Computed values

[r²SCAN] LaMn2GeC in Cmcm: plasma frequency = 2.15 eV, rms Fermi velocity = 2.48 ×10⁵ m/s, resistivity times mean free path = 29.2 ×10⁻¹⁶ Ω m², lowest plasma frequency = 0.76 eV, highest plasma frequency = 2.59 eV, resistivity times mean free path along best axis = 19.1 ×10⁻¹⁶ Ω m²
[r²SCAN] Au3InAl in P21/m: plasma frequency = 6.70 eV, rms Fermi velocity = 11.1 ×10⁵ m/s, resistivity times mean free path = 12.6 ×10⁻¹⁶ Ω m², lowest plasma frequency = 6.26 eV, highest plasma frequency = 7.23 eV, resistivity times mean free path along best axis = 11.1 ×10⁻¹⁶ Ω m²
[r²SCAN+U] FeRhSbO6 in P-31c: plasma frequency = 1.11 eV, rms Fermi velocity = 1.43 ×10⁵ m/s, resistivity times mean free path = 60.7 ×10⁻¹⁶ Ω m², lowest plasma frequency = 0.77 eV, highest plasma frequency = 1.25 eV, resistivity times mean free path along best axis = 50.1 ×10⁻¹⁶ Ω m²
[r²SCAN] Hg5Tl2Te in Cm: plasma frequency = 1.22 eV, rms Fermi velocity = 4.80 ×10⁵ m/s, resistivity times mean free path = 173 ×10⁻¹⁶ Ω m², lowest plasma frequency = 0.95 eV, highest plasma frequency = 1.53 eV, resistivity times mean free path along best axis = 117 ×10⁻¹⁶ Ω m²
[r²SCAN] EuTeO4 in P2: plasma frequency = 0.35 eV, rms Fermi velocity = 0.28 ×10⁵ m/s, resistivity times mean free path = 135 ×10⁻¹⁶ Ω m², lowest plasma frequency = 0.20 eV, highest plasma frequency = 0.41 eV, resistivity times mean free path along best axis = 96.4 ×10⁻¹⁶ Ω m²
[r²SCAN] ScZr6Rh2 in C2/m: plasma frequency = 3.19 eV, rms Fermi velocity = 2.96 ×10⁵ m/s, resistivity times mean free path = 15.6 ×10⁻¹⁶ Ω m², lowest plasma frequency = 2.45 eV, highest plasma frequency = 4.15 eV, resistivity times mean free path along best axis = 9.57 ×10⁻¹⁶ Ω m²
[r²SCAN] PaSiB in P-6m2: plasma frequency = 4.23 eV, rms Fermi velocity = 4.93 ×10⁵ m/s, resistivity times mean free path = 13.8 ×10⁻¹⁶ Ω m², lowest plasma frequency = 3.65 eV, highest plasma frequency = 4.50 eV, resistivity times mean free path along best axis = 13.0 ×10⁻¹⁶ Ω m²
[r²SCAN] FeRuIr3 in C2/m: plasma frequency = 4.03 eV, rms Fermi velocity = 3.29 ×10⁵ m/s, resistivity times mean free path = 10.8 ×10⁻¹⁶ Ω m², lowest plasma frequency = 2.41 eV, highest plasma frequency = 5.81 eV, resistivity times mean free path along best axis = 5.69 ×10⁻¹⁶ Ω m²
[r²SCAN] La4C5 in Pbam: plasma frequency = 2.65 eV, rms Fermi velocity = 3.42 ×10⁵ m/s, resistivity times mean free path = 25.4 ×10⁻¹⁶ Ω m², lowest plasma frequency = 2.15 eV, highest plasma frequency = 2.87 eV, resistivity times mean free path along best axis = 19.6 ×10⁻¹⁶ Ω m²
[r²SCAN] Pt2Ag3Zn4 in C2/m: plasma frequency = 6.76 eV, rms Fermi velocity = 10.4 ×10⁵ m/s, resistivity times mean free path = 12.0 ×10⁻¹⁶ Ω m², lowest plasma frequency = 5.62 eV, highest plasma frequency = 7.83 eV, resistivity times mean free path along best axis = 9.15 ×10⁻¹⁶ Ω m²
[r²SCAN] Y5In2O2 in Imma: plasma frequency = 1.89 eV, rms Fermi velocity = 2.72 ×10⁵ m/s, resistivity times mean free path = 39.2 ×10⁻¹⁶ Ω m², lowest plasma frequency = 1.58 eV, highest plasma frequency = 2.38 eV, resistivity times mean free path along best axis = 25.3 ×10⁻¹⁶ Ω m²
[r²SCAN] Ba2Zn3GaGe4 in P-4m2: plasma frequency = 4.04 eV, rms Fermi velocity = 8.46 ×10⁵ m/s, resistivity times mean free path = 31.7 ×10⁻¹⁶ Ω m², lowest plasma frequency = 0.90 eV, highest plasma frequency = 4.91 eV, resistivity times mean free path along best axis = 22.1 ×10⁻¹⁶ Ω m²